Simulation summary

r2SCAN predicts that the point defect $\mathrm{Hg_{In}}$ in CrVO4-type indium orthophosphate (space group Cmcm) (1 out of 8) has a lattice constant a of 5.360 Å, a lattice constant b of 8.049 Å, a lattice constant c of 6.859 Å, a mean distance from the doped site to its 6 nearest neighbours of 2.288 Å and a change in volume per atom of 1.414 %.